{"compound": "ZnO (zinc monoxide)", "system": "hafnium-on-zinc substitution (Hf_Zn), charge +2", "method": "r2SCAN", "distance of the hafnium atom from its nominal lattice position [Å]": 0.08}